[r²SCAN+rVV10] Hf2VS2Se4 in P-3m1, +0.8% uniaxial strain along [0001]: DOS near E_F (about ±0.2 eV) = 0.235 states/eV per atom, spin polarization near the Fermi level = 77.58 %, maximum atom-resolved spin moment = 1.418 Bohr magnetons, energy difference ΔE with respect to the unstrained lattice = 0.126 meV per atom, uniaxial stress (tension positive) = 0.253 GPa
[HSE] InPSTe₂ in Imm2 (remark: doubtful): DOS near E_F (about ±0.2 eV) = 0.286 states/eV per atom